Simulation summary

- Ti₂Sm₂O₇ in Fd3̄m, no. 227: r2SCAN energy of formation -3.60 eV per atom
- Ta₄HgMg₇O₁₈ in P3, no. 143: r2SCAN+rVV10 energy of formation -2.94 eV per atom
- CaSiN₂ in Pca2₁, no. 29: r2SCAN+rVV10 energy of formation -1.49 eV per atom
- TlBH₄ in F4̄3m, no. 216: r2SCAN+rVV10 energy of formation -0.07 eV per atom